## gas-phase reaction MoOCl4 + B(OH)(OSiH3)2 → MoO(OB(OSiH3)2)Cl3 + HCl, second reactant: a molecular model of boron's hydroxyl; surface modeled: silica
ωB97X-D3(BJ) results
entropy of the singlet transition state relative to the separated reactants at 298 K and 1 bar: -175.7 J/(mol K)
change in zero-point energy on going from the free reactants to the singlet transition state: -11.8 kJ mol⁻¹

## NiAl(110), terrace coverage 1.1 Cl/nm², etch step *Ni + *Cl → NiCl(g) (the Ni is an adatom, and takes Cl from the terrace), lateral cell area of 0.92 nm²
r2SCAN+rVV10 results
remark: not checked against measurements; another form of the site takes a further ligand with no barrier
ΔE_r for forming the adsorbed products, before they desorb: -0.44 eV

## gas-phase dissociative ionization e⁻ + WOCl4(NHMe2) → WCl4(NHMe2) + O⁺ + 2 e⁻
PBE0-D3(BJ)//ωB97X-D3(BJ) results
remark: not checked against measurements
thermodynamic energy threshold E_thr at 0 K: 19.42 eV

## NH2* → NH* + H* step on the Si-terminated IrSi(011) slab (axes b < a < c)
optB88-vdW//rev-vdW-DF2 results
remark: the same calculation in rev-vdW-DF2 missed its lab check
activation barrier relative to the adsorbed reactant: 1.72 eV

## Sc–Tc pair (neutral atoms, isolated), lowest state found, a positive value means Tc is the positive end of the dipole
scalar-relativistic r2SCAN results
dipole moment μ at an interatomic distance of 1.2 Å: 0.41 D
dipole moment μ at an interatomic distance of 1.3 Å: -0.32 D
dipole moment μ at an interatomic distance of 1.4 Å: -1.01 D
dipole moment μ at an interatomic distance of 1.5 Å: -1.62 D
dipole moment μ at an interatomic distance of 1.6 Å: -2.86 D
dipole moment μ at an interatomic distance of 1.8 Å: -2.51 D

## an isolated pair of neutral B and Xe atoms, lowest electronic state found
scalar-relativistic r2SCAN results
ΔE from the lowest to the next-lowest electronic configuration found at R = 2.8 Å: 0.72 eV
ΔE from the lowest to the next-lowest electronic configuration found at R = 3 Å: 0.46 eV

## HfSi2 [Cmcm, #63], Si–vacancy pair on the Hf sublattice
RPBE results
remark: the same calculation in r2SCAN missed its lab check on diffusion in compounds; a lower path may exist
activation energy for migration along [100]: 3.19 eV
total activation enthalpy of diffusion along [100], ΔH_f + ΔH_m, at stoichiometry and 300 °C: 5.21 eV
migration barrier along c: 3.39 eV
Q∥c (formation plus migration), stoichiometric crystal at 300 °C: 5.41 eV
E_m (∥ c) from the lowest metastable minimum on the path: 3.12 eV

## beta-Si3N4 [P63/m], Ti on Si's site next to interstitial H, charge -2, Cs symmetry, local vibrational mode: the 4th highest of 7, mostly of atoms other than the defect's H
DFT-r2SCAN results
harmonic frequency ω: 1253 cm^-1

## zinc-blende SeZn [F-43m, #216], Al_Zn
DFT-HSE06 results
remark: this method missed its lab check
highest stable defect charge state: 1 e
lower end of the stable charge-state range: 0.00 e

## free-standing (010) slab of polar orthorhombic (Pca21) HfO2 with 6 cation layers, polar axis ∥ c, surface O-to-F exchange (2 F per O) at a coverage of 2 exchanged O per 26 Å² on each face
r2SCAN+rVV10 results
remark: not checked against measurements
average Bader charge per cation in cation layer 1 from each surface, both sides averaged: 2.75 e
average Bader charge per cation in cation layer 2 from each surface, both sides averaged: 2.67 e
average Bader charge per cation in cation layer 3 from each surface, both sides averaged: 2.66 e

## bare W(110) slab, B atom (in BCl; bonded to Cl, and to 4 W of the surface) of reacted BCl3 (split into BCl (on W) and 2 × Cl (on W)), adsorbed at a surface density of 0.88 × 10¹⁴ per cm²
PBEsol ΔSCF on r2SCAN+rVV10 geometries results
remark: not checked against measurements; other products may be lower
B 1s binding energy shift relative to B bonded to 3 Cl in gas-phase BCl3, with the work function of the adsorbate-free surface added: -6.35 eV

## reaction Al(CH3)2Cl(g) + SiHCl3(g) → Al(SiCl3)(CH3)Cl(g) + CH4(g)
ωB97M-V//ωB97X-D3(BJ) results
remark: not checked against measurements
ΔH_r(T = 298 K): 3.4 kJ mol⁻¹
reaction Gibbs free energy (T = 100 °C, p = 1 bar): 10.6 kJ mol⁻¹
reaction Gibbs free energy (T = 200 °C, p = 1 bar): 13.5 kJ mol⁻¹
reaction Gibbs free energy (T = 300 °C, p = 1 bar): 16.6 kJ mol⁻¹
reaction Gibbs free energy (T = 400 °C, p = 1 bar): 19.8 kJ mol⁻¹

## Σ83 (119)[1-10] symmetric tilt grain boundary in fcc Ag
r2SCAN + Landauer transport results
remark: this method missed its lab check; may include another fault beside the boundary; a lower structure may exist
specific resistance: 0.0964 fΩ m²
mean reflection coefficient for electrons: 7.69 %
Landauer conductance per unit area: 0.7970 ×10¹⁵ S/m²

## 2-atom Pt cluster adsorbed on H-passivated Si(100)-2×1, one H bonded to every dimer atom, most stable structure found, including reactions with the surface
DFT-PBEsol results
remark: the same calculation in r2SCAN+rVV10 missed its lab check; it reacts with the surface, and a lower structure may well be missing; the program warned about an electronic state
binding energy per atom relative to free atoms (positive = bound): 5.69 eV

## GaN(10-10) with all outermost Ga and N atoms singly capped by F and H respectively, etch step *NH + HBr(g) → Br (on 1 Ga) + *NH-H (HBr splitting its H-Br bond), periodic slab with a lateral area of 0.99 nm²
r2SCAN+rVV10 results
N-H distance at the transition state (a bond that the reaction forms): 1.21 Å
bromine–hydrogen separation in the transition state for the bond that breaks: 1.76 Å
TS imaginary frequency (lower bound): 373 cm^-1

## the reaction Ru(PF3)2* → Ru(PF3)* + PF3* on Ru(0001)
rev-vdW-DF2 results
remark: this method puts whole depositions too far uphill; a bond is so stretched that an adsorbate may be little more than its pieces; a ligand is bound by another atom than usual
reaction energy for separately adsorbed reactants and products: -0.60 eV

## half-monolayer (2×1) phase of O in triply coordinated sites on Mo(110), surface O atom (bonded to 3 Mo, and to Al of the adsorbate; 0.2 Å above the adsorbate-free surface's top heavy atom) beside intact adsorbed AlCl3, adsorbed at a surface density of 0.89 × 10¹⁴ per cm²
r2SCAN on r2SCAN+rVV10 geometries results
remark: at best metastable, as a reacted form is lower
ground-state partial charge on O from Bader analysis: -1.37 e
net Bader charge of the core-ionized oxygen atom, core-hole charge included: -0.89 e

## AlCl2* → AlCl* + Cl* on Co(0001)
RPBE//rev-vdW-DF2 results
activation barrier relative to the adsorbed reactant: 0.08 eV

## gas-phase reaction Cd(OEt)2 → Cd(OH)(OEt) + C2H4
transition-state theory on ωB97M-V//PBE0-D3(BJ) results
remark: not checked against measurements
log10 k∞ (s⁻¹) at 200 °C: -13.3
log10 k∞ (s⁻¹) at 300 °C: -8.5
log10 k∞ (s⁻¹) at 400 °C: -5.2

## bixbyite In2O3, nearest-neighbor Ti_In–O_i pair, global-minimum configuration found for each charge state
DFT-HSE06 results
remark: the supercell may bias an open shell's anisotropy; not checked against measurements
defect level E(+2/+1) − E_v, hydrostatic strain with ΔV/V₀ = -1.5%: 0.430 eV
defect level E(+2/+1) − E_v, hydrostatic strain with ΔV/V₀ = +1.5%: 0.552 eV
defect level (+2/+1) above E_v with -2% biaxial strain in the (001) plane, in the energetically preferred orientation: 0.389 eV
defect level (+2/+1) above E_v with +2% biaxial strain in the (001) plane, in the energetically preferred orientation: 0.546 eV
thermodynamic transition level (+2/+1) relative to the valence band maximum, uniaxial stress along [110] giving -1% strain, energetically preferred orientation: 0.473 eV
thermodynamic transition level (+2/+1) relative to the valence band maximum, uniaxial stress along [110] giving +1% strain, energetically preferred orientation: 0.510 eV

## gas-phase ion-pair dissociation e⁻ + PH2Br → PHBr⁺ + H⁻ + e⁻
r2SCAN-D4//ωB97X-D3(BJ) results
remark: not checked against measurements
thermodynamic energy threshold E_thr at 0 K: 11.52 eV

## amorphous mixed oxide of indium, gallium and zinc in the atomic proportions 4:1:1, O atom (bonded to 3 In and 1 Zn; 3.00 Å from the defect) at an O vacancy (charge +2; the missing O was bonded to 3 In and 1 Ga; nearest metals Ga at 2.1 Å, In at 2.5 Å, In at 2.5 Å, In at 2.6 Å and Zn at 2.8 Å)
DFT-r2SCAN results
remark: such values missed their lab check; a learned potential made the glass
nuclear quadrupole coupling constant C_Q of ¹⁷O: 2.92 MHz
electric field gradient asymmetry parameter: 0.20

## gas-phase reaction HfI4 + Si(OH)(OSiH3)3 → Hf(OH)I3 + SiI(OSiH3)3, second reactant: a molecular model of a lone silanol; surface modeled: silica
transition-state theory with Eckart tunneling on ωB97M-V//ωB97X-D3(BJ) results
remark: not checked against measurements; another of the model's groups binds in the highest saddle, which may lie too low
log10 of the high-pressure-limit rate constant (cm³ molecule⁻¹ s⁻¹) at 100 °C: -20.6
log10 of the high-pressure-limit rate constant (cm³ molecule⁻¹ s⁻¹) at 200 °C: -20.0
log10 of the high-pressure-limit rate constant (cm³ molecule⁻¹ s⁻¹) at 300 °C: -19.5
log10 of the high-pressure-limit rate constant (cm³ molecule⁻¹ s⁻¹) at 400 °C: -19.2

## the gas-phase dissociative ionization e⁻ + Ir(CO)(NH3) → Ir(NH3) + CO⁺ + 2 e⁻
CCSD(T)//ωB97X-D3(BJ) results
remark: not checked against measurements
thermodynamic energy threshold E_thr at 0 K: 17.43 eV